Computed values

Formula  Space group  System  Theory  Remark  Largest on-site spin moment [μ_B]
C14H20CuF12N2O2  P2/c  at a pressure of 1.5 GPa  TASK  -  0.578
Ti2Cu3  I4/mmm  +0.5% biaxial strain in the (001) plane  HISS  doubtful: the k-mesh, or the interpolation on it, may be too coarse  0.797